Simulation summary

SbTe (P-3m1); r²SCAN+D4; density: 6.34 g/cm³; E_compound − E_competing phases: 6 meV atom⁻¹; D(E_F): 0.02 per eV per atom
Sr2IrTaO6(110) (C2/m); r²SCAN; specific surface energy: 1.6 J m-2
Sc2Te5O13 (P-1); HSE06; theoretical min. direct gap: 4.29 eV
Sc3AsTe3 (I4132); r²SCAN; average volume per atom: 27 Å³/atom
Y7Al24WO48 (C2); r²SCAN; average volume per atom: 11 Å³/atom
In15VSe16S8 (Cm); r²SCAN+rVV10; formation energy: -0.6 eV atom⁻¹
CdInSbTe (R3m); HSE06; theoretical band gap: 0.8 eV
La6Mg22Al(110) (Fm-3m); r²SCAN; non-dissociative H2 adsorption energy with the r2SCAN functional: -0.16 eV
Th5C4F(101) (C2/m); r²SCAN; specific surface energy: 1.2 J m-2
Ba17Cr12SnS36 (P1); HSE06; theoretical band gap: 1.6 eV
Eu3Ti2O5(001) (Immm); r²SCAN (remark: on (001), C next to Eu, O to Eu and Ti); kinetic barrier to dissociation of surface-bound CO2 with the r2SCAN meta-GGA: 0.06 eV; r2SCAN energy of CO2 fragments coadsorbed on neighboring sites: -1.99 eV; r2SCAN saddle-point energy for CO2 dissociation: -1.52 eV
Zr3Sn2(201) (P4/mbm); r²SCAN; specific surface energy: 1.5 J m-2
Ba4Sb4S11 (Pnnm); the study of doping limits (r²SCAN+rVV10, against HSE06's band edges); n-type doping limit (E_CBM − E_F): 0.918 eV
NbRe (Cmmm), isolated Yb solute atom; r²SCAN; solution energy of Yb: 1.34 eV; solution energy of Yb at the solubility limit: 1.45 eV; volume change per Yb solute atom: 2.9 Å^3
Li4GaGe (P6/mmm); r²SCAN; formation energy: -0.3 eV atom⁻¹
YMnW2O8(010) (P-1); r²SCAN+U; E_ad of H2O on a metal(loid) cation: -0.97 eV; E_ad of CO on a metal(loid) cation: -0.37 eV; relative energy of adsorption ΔE_ad(CO) − ΔE_ad(H2O) at a surface metal or metalloid ion: 0.60 eV
Nb2Mo2C3 (C2/m); PBEsol; compression modulus: 228 GPa
Mg4Hg3PbSi8P16 (I-4); r²SCANh; net magnetic moment μ: 0.0 μB/atom
Zr2TiN(103) (Immm); PBEsol; specific surface energy: 1.8 J m-2
AgMg2GaS4 (I-42m); HSE06; theoretical band gap: 3.3 eV
LaRuSi3 (I4mm); r²SCAN; density: 5.95 g/cm³; E_compound − E_competing phases: 5 meV atom⁻¹; E_coh: 5.57 eV atom⁻¹; D(E_F): 0.37 per eV per atom
Hf3Pd2In3 (P-62m); r²SCAN; compression modulus: 125 GPa
Ag3AsSe4 (Pmn21); HSE06; theoretical min. direct gap: 0.89 eV; theoretical band gap including spin-orbit coupling: 0.85 eV
Mg4CdSe5 (Cmc21), (100) surface; r²SCAN+rVV10; specific surface energy: 0.6 J m-2